crystal, system, functional, remark, result
Pd on Cu's site in amorphous Cu50Ta50, mean over sites, PBEsol on r2SCAN geometries, not checked against measurements; a learned potential made the glass; only 2 sites gave a value, substitution energy relative to bulk Pd and bulk Cu -0.64 eV
a-InGaZnO (In:Ga:Zn = 5:1:3), "O atom (bonded to 2 In and 2 Zn; 3.81 Å from the defect) at an O vacancy (charge +2; the missing O was bonded to 2 In and 2 Zn; nearest metals Zn at 1.8 Å, Zn at 2.0 Å, In at 2.4 Å, In at 2.4 Å and Ga at 3.1 Å)", LAK on r2SCAN geometries, "such values missed their lab check; a learned potential made the glass; includes a lasting rearrangement of the glass; the sign means little, as η is near 1", C_Q(¹⁷O) 2.23 MHz